## Zr5P2Te4 (R-3m)
r²SCAN+rVV10 results
reflectivity (450 nm): 46 %
reflectivity (550 nm): 47 %
reflectivity (633 nm): 48 %
reflectivity (650 nm): 49 %

## Ti2Mo2C3 (C2/m, no. 12)
DFT-r2SCAN results
reflectivity (450 nm): 49 %
reflectivity (550 nm): 53 %
reflectivity (633 nm): 53 %
reflectivity (650 nm): 53 %

## CaMgPt2Si2 (P-3m1)
DFT-r2SCAN results
reflectivity (450 nm): 39 %
reflectivity (550 nm): 65 %
reflectivity (633 nm): 67 %
reflectivity (650 nm): 67 %

## PuGa6 (P4/nbm)
DFT-r2SCAN results
reflectivity (450 nm): 62 %
reflectivity (550 nm): 60 %
reflectivity (633 nm): 60 %
reflectivity (650 nm): 60 %

## Y3PtAg2 (P-3m1, no. 164)
DFT-r2SCAN results
reflectivity (450 nm): 27 %
reflectivity (550 nm): 44 %
reflectivity (633 nm): 51 %
reflectivity (650 nm): 55 %

## Pa2O2Se (P-3m1, no. 164)
DFT-r2SCAN results
reflectivity (450 nm): 39 %
reflectivity (550 nm): 36 %
reflectivity (633 nm): 50 %
reflectivity (650 nm): 51 %

## La3Cu2Zn9 (Immm)
DFT-r2SCAN results
reflectivity (450 nm): 63 %
reflectivity (550 nm): 62 %
reflectivity (633 nm): 63 %
reflectivity (650 nm): 64 %

## BaCoGa (P4/nmm)
r²SCAN+rVV10 results
reflectivity (450 nm): 37 %
reflectivity (550 nm): 46 %
reflectivity (633 nm): 44 %
reflectivity (650 nm): 45 %

## SrMg3Ir (Pm-3m, no. 221)
DFT-r2SCAN results
reflectivity (450 nm): 49 %
reflectivity (550 nm): 40 %
reflectivity (633 nm): 37 %
reflectivity (650 nm): 35 %

## RbGa2Bi2 (I4/mmm, no. 139)
r²SCAN+rVV10 results
reflectivity (450 nm): 43 %
reflectivity (550 nm): 41 %
reflectivity (633 nm): 43 %
reflectivity (650 nm): 44 %

## Nb6MoRu5 (Immm, no. 71)
DFT-r2SCAN results
reflectivity (450 nm): 63 %
reflectivity (550 nm): 60 %
reflectivity (633 nm): 58 %
reflectivity (650 nm): 58 %

## Zr3Pd2 (P4/mbm, no. 127)
DFT-r2SCAN results
reflectivity (450 nm): 47 %
reflectivity (550 nm): 58 %
reflectivity (633 nm): 61 %
reflectivity (650 nm): 61 %

## La3Co2Si2N3 (I4/mmm, no. 139)
DFT-r2SCAN results
reflectivity (450 nm): 31 %
reflectivity (550 nm): 34 %
reflectivity (633 nm): 36 %
reflectivity (650 nm): 35 %

## ScCu2Zn (P6_3/mmc, no. 194)
DFT-r2SCAN results
reflectivity (450 nm): 43 %
reflectivity (550 nm): 43 %
reflectivity (633 nm): 47 %
reflectivity (650 nm): 47 %

## Mg2Pd5Bi (Pbam, no. 55)
DFT-r2SCAN results
reflectivity (450 nm): 56 %
reflectivity (550 nm): 64 %
reflectivity (633 nm): 65 %
reflectivity (650 nm): 65 %

## Y2RhCu3Ge4 (P-4m2, no. 115)
DFT-r2SCAN results
reflectivity (450 nm): 52 %
reflectivity (550 nm): 50 %
reflectivity (633 nm): 54 %
reflectivity (650 nm): 54 %